Crystal, Symmetry, System, Method, Result
CuBa2O3, Immm, -, r²SCAN, first-shell O bond distance (max.) 2.059 Å
moganite (SiO2), C2/c, +1.5% biaxial strain in the (010) plane, r²SCAN, first-shell O bond distance (max.) 1.621 Å; perpendicular strain ε_⊥ along the (010) normal 0.137 %
weberite Sr2Sb2O7, -, -1.6% isotropic strain within the (001) plane, r²SCAN, first-shell O bond distance (max.) 2.008 Å; perpendicular strain ε_⊥ along the (001) normal 1.069 %
YInGe2O7, C2, +1% biaxial strain in the (001) plane, r²SCAN, first-shell O bond distance (max.) 1.769 Å; perpendicular strain ε_⊥ along the (001) normal -1.130 %